{"compound": "Sr2Pd3ZnGe4", "space_group": "P-4m2", "system": "+1% uniaxial strain along [001], other dimensions held", "method": "DFT (r2SCAN)", "mean nearest-neighbour distance [angstrom]": 2.715, "d_min(Ge–first shell) [angstrom]": 2.549, "longest Ge bond length in the first coordination shell [angstrom]": 2.582}
{"compound": "Sn4TeS7", "space_group": "P3m1", "system": "+3% biaxial strain in the (0001) plane, other dimensions held", "method": "r2SCAN+D3(BJ)", "mean nearest-neighbour distance [angstrom]": 2.631, "d_min(Te–first shell) [angstrom]": 2.883, "longest Te bond length in the first coordination shell [angstrom]": 2.883}
{"compound": "hexagonal Ti2GeN", "space_group": "P63/mmc", "system": "applied [0001]–[1-100] shear of +2.25%", "method": "DFT (r2SCAN)", "mean nearest-neighbour distance [angstrom]": 2.231, "d_min(Ge–first shell) [angstrom]": 2.670, "longest Ge bond length in the first coordination shell [angstrom]": 3.029}
{"compound": "monoclinic Mn2Ru5RhGa4", "space_group": "Cm", "system": "(010) biaxial strain, ε_∥ = +3%, ε_⊥ = 0", "method": "DFT (PBEsol)", "remark": "not the ground state", "mean nearest-neighbour distance [angstrom]": 2.583, "d_min(Ru–first shell) [angstrom]": 2.561, "longest Ru bond length in the first coordination shell [angstrom]": 3.097}
{"compound": "tetragonal Sn5Si3", "space_group": "P-4m2", "system": "applied [110]–[001] shear of +3.38%", "method": "DFT (r2SCAN)", "mean nearest-neighbour distance [angstrom]": 2.613, "d_min(Sn–first shell) [angstrom]": 2.609, "longest Sn bond length in the first coordination shell [angstrom]": 2.795}
{"compound": "monoclinic In3Sn4", "space_group": "C2/m", "system": "lattice fixed to that of Au3Sn4", "method": "DFT (PBEsol)", "mean nearest-neighbour distance [angstrom]": 2.796, "average In-site bond length (8 nearest neighbors) [angstrom]": 2.868}
{"compound": "trigonal NiAg4Al5", "space_group": "P3m1", "system": "(0001) biaxial strain, ε_∥ = -3%, ε_⊥ = 0", "method": "DFT (r2SCAN)", "mean nearest-neighbour distance [angstrom]": 2.643, "d_min(Al–first shell) [angstrom]": 2.416, "longest Al bond length in the first coordination shell [angstrom]": 2.794}
{"compound": "cubic perovskite potassium tantalate", "system": "applied [110]–[001] shear of +1.5%", "method": "hybrid DFT (HSE06)", "mean nearest-neighbour distance [angstrom]": 2.156, "d_min(Ta–first shell) [angstrom]": 1.994, "longest Ta bond length in the first coordination shell [angstrom]": 1.994}
{"compound": "triclinic Mg2MnTeO6", "space_group": "P1", "system": "spin spiral with a rotation angle of 120°", "method": "DFT (PBEsol)", "mean nearest-neighbour distance [angstrom]": 1.985}
{"compound": "Ruddlesden-Popper Sr2SnO4", "space_group": "I4/mmm", "system": "-3% uniaxial strain along [110], other dimensions held", "method": "hybrid DFT (HSE06)", "mean nearest-neighbour distance [angstrom]": 2.129, "d_min(Sn–first shell) [angstrom]": 2.000, "longest Sn bond length in the first coordination shell [angstrom]": 2.061}
{"compound": "monoclinic C12H6S6", "space_group": "C2/c", "system": "lattice fixed to that of C12H6Se6", "method": "r2SCAN+D3(BJ)", "mean nearest-neighbour distance [angstrom]": 1.321, "avg. 1NN shell distance (S site) [angstrom]": 1.745}
{"compound": "monoclinic niobium pentoxide", "space_group": "C2/m", "system": "applied [001]–[010] shear of +4.5%", "method": "hybrid DFT (HSE06)", "mean nearest-neighbour distance [angstrom]": 1.843, "d_min(O–first shell) [angstrom]": 1.805, "longest O bond length in the first coordination shell [angstrom]": 1.899}
{"compound": "hexagonal Zr4HfSiN2", "space_group": "P-6m2", "system": "(0001) biaxial strain, ε_∥ = +2.4%, ε_⊥ = 0", "method": "DFT (r2SCAN)", "mean nearest-neighbour distance [angstrom]": 2.493, "d_min(N–first shell) [angstrom]": 2.304, "longest N bond length in the first coordination shell [angstrom]": 2.313}
{"compound": "monoclinic Hf2SnSe4Te2", "space_group": "C2/m", "system": "lattice fixed to that of Hf2TiSe4Te2", "method": "r2SCAN+D3(BJ)", "mean nearest-neighbour distance [angstrom]": 2.688, "average Sn-site bond length (6 nearest neighbors) [angstrom]": 2.696}
{"compound": "tetragonal RuCoCuAl", "space_group": "P4mm", "system": "applied [001]–[110] shear of +6.75%", "method": "DFT (PBEsol)", "mean nearest-neighbour distance [angstrom]": 2.395, "d_min(Al–first shell) [angstrom]": 2.384, "longest Al bond length in the first coordination shell [angstrom]": 3.006}
{"compound": "orthorhombic Ba2ScNbO6", "space_group": "Amm2", "system": "(010) biaxial strain, ε_∥ = -4.5%, ε_⊥ = 0", "method": "DFT (PBEsol)", "mean nearest-neighbour distance [angstrom]": 2.092, "d_min(Ba–first shell) [angstrom]": 2.698, "longest Ba bond length in the first coordination shell [angstrom]": 2.918}